Simulation summary

crystal & symmetry & case & method & E_form [eV per atom] \\
\hline
monoclinic Rb3Na2SiP3 & P21/c, no. 14 & - & LAK & -0.5 \\
monoclinic HfWO4 & P21/c, no. 14 & without spin polarization & r²SCAN & -2.9 \\
orthorhombic LiGeO2 & Pccn, no. 56 & - & r²SCAN & -1.9 \\
monoclinic Ba2GaO3 & P21, no. 4 & - & r²SCAN & -2.5 \\
Cr2MnGe & I4/mmm & - & r²SCAN & -0.1 \\
tetragonal FeNiIr2 & I-4m2, no. 119 & - & r²SCAN & -0.1 \\
rhombohedral MgHgO2 & R-3m, no. 166 & - & r²SCAN & -1.7 \\
triclinic V2WO7 & P-1, no. 2 & - & r²SCAN+U+rVV10 & -2.3 \\